Computed values

formula; system; method; remark; result
clean (0001) surface of ruthenium; "reaction Ru(acac)2(CO)2 → Ru(acac)(CO)2* + acac* (Ru(acac)2(CO)2 = bis(acetylacetonato)dicarbonylruthenium) at a full inhibitor layer of acetic acid (bound by AcOH → C2H3O2* + ½ H2; 7.6 per nm²), 1.57 nm² surface unit cell"; r2SCAN+rVV10; "not checked against measurements; a surface atom is drawn up, over an unknown barrier; from a constrained structure, not a true saddle"; "TS energy relative to separated reactants 6.84 eV; activation barrier from the adsorbed state 7.39 eV; ΔE_TS = E_TS(with inhibitor) − E_TS(without inhibitor), best site on each surface 10.34 eV"
OCH₃-functionalized α-cristobalite SiO₂(101) (4.9 groups nm⁻²); reaction Ru(tmm)(CO)3 → Ru(tmm)(CO)2* + CO (Ru(tmm)(CO)3 = tricarbonyl(trimethylenemethane)ruthenium), in-plane cell area 1.63 nm², pressure of the gas 10 Pa; transition-state theory on optB88-vdW//r2SCAN+rVV10; r2SCAN+rVV10 missed its lab check on sticking probabilities; "Arrhenius activation energy referenced to the adsorbed state at 250 °C 1.73 eV; log10 k_fwd (k_fwd in s⁻¹, adsorbed reactant) at 250 °C -3.8; log k_b (base 10, backward reaction, s⁻¹) at 250 °C 9.2; log10 of the probability of reaction per gas-surface collision at 250 °C -15.4"